Simulation summary

Crystal  Space group  System  Theory  Remark  Result
Ga₄SnBi₂Se  I-42m, tetragonal  -  r2SCAN  -  minimum optical phonon frequency ω_min at the Γ point (imaginary modes negative) 44.22 cm^-1
Au₂GeSe₃  Cc, monoclinic  -  r2SCAN  doubtful  conduction-band effective mass 1.11 m₀
NiSnO3  R-3  -1.5% uniaxial strain along [11-20]  r2SCAN  without LO-TO splitting  highest Γ-point phonon frequency 633 cm^-1
CdZn₃S₂Se₂  Amm2, orthorhombic  on the lattice of MgZn3S2Se2  GW (G0W0 from r2SCAN)  -  calculated lowest direct band-gap energy E_dir 2.492 eV
Y2B  R-3m  -  mBEEF  -  density of states within about 0.2 eV of the Fermi energy 1.197 states/eV per atom; average Fermi velocity 1.886 10⁵ m/s
Zr2Ag3  P4/nmm  +2% biaxial strain in the (100) plane, other dimensions held  HSE06  -  calculated Eg 0.00 eV
In3GaAlN5  R3m  +3% biaxial strain in the (10-10) plane  GW (G0W0 from HSE06)  -  calculated Eg 0.86 eV
In₂Ga₄PSb₅  P3m1, trigonal  -  PBEsol  -  minimum optical phonon frequency ω_min at the Γ point (imaginary modes negative) 25.35 cm^-1
TaRhCu₄  F-43m, cubic  -  HSE06  doubtful: it includes the strain energy of another functional's geometry  ΔEf -0.12 eV atom⁻¹
ordered ScTe₀.₅S₀.₅  R-3m, rhombohedral  -  r2SCAN  -  density of states within about 0.2 eV of the Fermi energy 0.446 states/eV per atom; average Fermi velocity 2.851 10⁵ m/s; orientationally averaged unscreened plasma frequency 2.221 eV; free-carrier plasma energy in the ab plane 2.608 eV; direction-averaged resistivity scaling figure of merit (ρ0λ) 34.77 10⁻¹⁶ Ω m²; resistivity–mean free path product in the basal plane 25.91 10⁻¹⁶ Ω m²
In₃AlAs₂P₂  Cmm2, orthorhombic  -  PBEsol  -  ΔEf -0.26 eV atom⁻¹
Ca₂CuIn  P4/mmm, tetragonal  on the lattice of Ca2AgIn  HSEsol  -  calculated Eg 0.00 eV
potassium azide (KN₃)  R-3m, rhombohedral  -  LDA  -  minimum optical phonon frequency ω_min at the Γ point (imaginary modes negative) 142.6 cm^-1
BaHfSe₃  P-1, triclinic  -  PET-MAD-S 1.6 (machine-learned potential)  -  minimum optical phonon frequency ω_min at the Γ point (imaginary modes negative) 30.71 cm^-1
Hg₆S₅Se  Pmm2, orthorhombic  -  PET-MAD-S 1.6 (machine-learned potential)  -  minimum optical phonon frequency ω_min at the Γ point (imaginary modes negative) 17.69 cm^-1
Cd₃Hg₃Se₂S₄  Cm, monoclinic  -  r2SCAN  -  calculated Eg 0.48 eV